Ga+Ta co-substituted ZrO$_2$ with the tetragonal P42/nmc structure (cation-site fractions: 6.25% Ga, 6.25% Ta), zero stress, one Zr$_{28}$Ga$_2$Ta$_2$O$_{64}$ special quasirandom structure (SQS)
functional: DFT (PBEsol)
remark: not checked against measurements
shortest edge of the pseudocubic cell: 5.050 Å
middle edge of the pseudocubic cell: 5.055 Å
longest edge of the pseudocubic cell: 5.209 Å

Hf$_{0.5}$Zr$_{0.5}$O$_2$ in the tetragonal P42/nmc structure with Ba replacing 3.12% of the cations, charge-balanced by vacancies on 1.56% of the O sites, lattice-matched to the polar phase's (111) plane under 0% biaxial strain, own minimum-energy orientation, cation disorder from a single Zr$_{16}$Hf$_{15}$BaO$_{63}$ SQS
functional: r2SCAN meta-GGA
remark: not checked against measurements; the tetragonal cell is distorted, and is tetragonal only on average
shortest edge of the pseudocubic cell: 5.124 Å
middle edge of the pseudocubic cell: 5.153 Å
longest edge of the pseudocubic cell: 5.182 Å

Pca2₁ Hf$_{0.5}$Zr$_{0.5}$O$_2$ with 3.12% Mg on cation sites, compensated by vacancies on 1.56% of O sites, lattice-matched to the polar phase's (001) plane under -1% biaxial strain, own minimum-energy orientation, cation disorder from a single Zr$_{16}$Hf$_{15}$MgO$_{63}$ SQS
functional: DFT-LDA
remark: not checked against measurements
shortest edge of the pseudocubic cell: 4.946 Å
middle edge of the pseudocubic cell: 5.061 Å
longest edge of the pseudocubic cell: 5.136 Å

HfO$_2$ with the monoclinic P21/c structure, Ba acceptors on 3.12% of the cation sublattice, O-site vacancies (1.56%) providing charge compensation, lattice-matched to the polar phase's (111) plane under -1% biaxial strain, own minimum-energy orientation, cation disorder from a single Hf$_{31}$BaO$_{63}$ SQS
functional: DFT (PBEsol)
remark: not checked against measurements
shortest edge of the pseudocubic cell: 5.066 Å
middle edge of the pseudocubic cell: 5.147 Å
longest edge of the pseudocubic cell: 5.378 Å